SCAN predicts that LaYMn2Co2P4 (C222, orthorhombic) (remark: doubtful: it includes the strain energy of another functional's geometry) has a formation energy of -0.95 eV per atom. SevenNet-0 (machine-learned potential) gives MgZn3Si4O12 (C2) a compression modulus of 108 GPa. DFT (PBEsol) predicts that Ga2AlP3 (P3m1, trigonal) (in the Ga2AlAs3 lattice) has a lowest q = 0 optical phonon frequency ν_opt (minus sign if imaginary) of 50.87 1/cm. SevenNet-0 (machine-learned potential) gives In3GaN2As2 (Cm) a formation energy of 0.01 eV per atom.